DFT results

crystal & case & theory & remark & Hf 4f chemical shift relative to the same atom in the absence of the defect [eV] & initial-state contribution to the Hf 4f core-level shift relative to the same atom without the defect [eV] & final-state component of the Hf 4f CLS vs. the same atom in the defect-free cell [eV] \\
\hline
m-HfO$_{2}$(001) on a-SiO$_{2}$ & Hf atom (bonded to 1 H at 1.99 Å and 7 O at 2.07 to 2.39 Å; bonded to the added H; 4.2 Å into the monoclinic HfO2 from the interface) at interstitial H (charge -1; 4.5 Å into the monoclinic HfO2 from the interface) in a stack & PBEsol ΔSCF on HSE06 geometries & atoms' shifts narrowly missed their lab check; one small model of the interface; the frozen core made Hf's shifts 21% too large in test molecules & -0.47 & -0.35 & -0.12 \\